Simulation summary

Q: What does r2SCAN+D4 give for PSeCl9 in Ima2?
A: The E_form is -0.7 eV/atom.

Q: What does r2SCAN give for Li10Sc3TeBr17 in I-4c2?
A: The E_form is -1.8 eV/atom.

Task: estimate the optB86b-vdW result for AuSiP in P63mc.
Answer: E_form -0.2 eV/atom

Task: estimate the r2SCAN+rVV10 result for Na4Se4Ti in Pnma, no. 62.
Answer: E_form -1.3 eV/atom

When BaGa2GeS6 (trigonal, R3) is measured, the density is 3.902 g/cm³ (calculated from lattice parameters, X-ray).
Q: What does r2SCAN+rVV10 give for BGGS (BaGa2GeS6) in P1, no. 1?
A: The mass density is 3.90 g/cm³, the decomposition energy (negative if stable) is -20 meV atom⁻¹ and the atomisation energy per atom is 4.21 eV/atom.

Task: estimate the PBEsol result for RhPd2CdPb2 in Cmmm.
Answer: ρ(300 K) 9 μΩ·cm

Task: estimate the r2SCAN result for NaTl2Tm in P4/mmm, no. 123 (remark: 4f moments left out).
Answer: magnetic moment per atom 0.0 μ_B/atom

Task: estimate the r2SCAN result for Ge2NiSr in Cmcm, no. 63.
Answer: E_form -0.5 eV/atom

Q: What does r2SCAN give for LuNbO6Ti in R3, no. 146 (remark: without LO-TO splitting)?
A: The top zone-centre optical mode is 826 cm^-1.

Measurements on ZrF4 (C2/c) find a cohesive energy of 5.85 eV per atom (heats of formation). Measurements on ZrF4 (monoclinic, C2/c) find a density of 4.54 g/cm³.
Q: What does r2SCAN give for zirconium tetrafluoride (ZrF4) in I-42m, no. 121?
A: The mass density is 5.02 g/cm³ and the atomisation energy per atom is 5.83 eV/atom.

Task: estimate the r2SCAN result for Ga2Hg3Mg5 in P4/mmm, no. 123.
Answer: magnetic moment per atom 0.0 μ_B/atom

Q: What does r2SCAN+rVV10 give for BaPbS2 in P4/mmm?
A: The E_form is -1.5 eV/atom.

Task: estimate the r2SCAN+rVV10 result for Au3K2RbSb2 in R-3m, no. 166.
Answer: maximum eigenvalue of the hole effective-mass tensor 0.68 m0, separation ΔE between the top valence band and the next lower band at the hole band edge 0.42 eV, minimum CB to CB+1 separation ΔE_min around the CBM 0.74 eV and minimum energy spacing between the highest and second-highest valence bands near the band edge 0.00 eV

Q: What does r2SCAN give for ScVC2 in P63/mmc?
A: The E_form is -0.7 eV/atom.

Task: estimate the HSE06 result for lithium tetrafluoroaluminate (LiAlF4) in P4/mmm, no. 123.
Answer: calculated band gap 7.7 eV

Task: estimate the r2SCAN+rVV10 result for AcAgTe3Tl2 in R3m, no. 160.
Answer: average volume per atom 35 Å3/atom

Q: What does r2SCAN give for Rb2BiReO6 in R3m (remark: without LO-TO splitting)?
A: The top zone-centre optical mode is 896 cm^-1.

Q: What does r2SCAN give for BeO4SiSr in R3, no. 146?
A: The magnetic moment per atom is 0.0 μ_B/atom.

Task: estimate the r2SCAN+rVV10 result for Li2BaAs2 in I4/mmm.
Answer: decomposition energy (negative if stable) -38 meV atom⁻¹

Task: estimate the r2SCAN+rVV10 result for Y2Ag in I4/mcm.
Answer: average volume per atom 27 Å3/atom

Q: What does r2SCAN+rVV10 give for KNO2W in Pbcm, no. 57?
A: The calculated band gap is 3.1 eV.

Q: What does PBEsol, harmonic give for Ag2Te3Se in P-3m1?
A: The lowest non-acoustic phonon frequency at Γ using the PBEsol functional (negative values denote imaginary modes) is 49 cm^-1, the highest Γ-point phonon frequency without LO-TO splitting (PBEsol) is 161 cm^-1, the PBEsol-calculated frequency of the lowest-lying cell-doubling phonon (negative for an unstable mode) is 32 cm^-1, the largest imaginary phonon frequency from PBEsol (shown as negative, 0 if none) is 0 cm^-1, the PBEsol highest phonon frequency ω_max is 161 cm^-1 and the average phonon frequency (PBEsol) is 89 cm^-1.

Q: What does r2SCAN give for Li2RhCu in R-3m?
A: The mass density is 5.78 g/cm³, the atomisation energy per atom is 3.19 eV/atom and the electronic density of states at the Fermi level N(E_F) is 0.403 per eV per atom.

Task: estimate the HSE06 result for LiI·H2O in Pmma, no. 51.
Answer: calculated band gap 4.8 eV

Q: What does r2SCAN give for MgNb2O4 in Pmma, no. 51?
A: The mass density is 5.86 g/cm³, the decomposition energy (negative if stable) is 20 meV atom⁻¹ and the atomisation energy per atom is 6.44 eV/atom.

Task: estimate the HSE06 result for AgBr4Li3 in Pm-3m, no. 221.
Answer: calculated minimum direct band gap 4.51 eV

Q: What does Boltzmann equation in PET-MAD, on a structure that the potential relaxed and DFT didn't give for As2Li2O4Th3 in P4/nmm, no. 129 (temperature: 300)?
A: The κ_C/(κ_P + κ_C) at 300 K (phonon BTE, ML potential) is 6 %, the four-phonon scattering fraction for heat-carrying phonons at 300 K (BTE, MLIP) is 6 % and the phonon mean free path at which the normalized cumulative κ_L reaches 0.5 (BTE with an MLFF, T = 300 K) is 15.5 nm.

Task: estimate the r2SCAN result for CoH3Sc in Pm-3m, no. 221.
Answer: magnetic moment per atom 0.0 μ_B/atom

Q: What does r2SCAN, of the electrons alone, at long wavelengths give for ErO3Sc in R-3, no. 148?
A: The index of refraction (n) is 2.027 and the n_max − n_min is 0.065.

Q: What does PBE+D3 give for BeBrCl in C2/m, no. 12 (remark: without LO-TO splitting)?
A: The top zone-centre optical mode is 642 cm^-1.

Task: estimate the r2SCAN+rVV10 result for Cs3Ag3As2 in R-3m.
Answer: average volume per atom 32 Å3/atom

Q: What does r2SCAN give for CdNaSb in Pnma, no. 62?
A: The effective mass of electrons is 0.15 m0.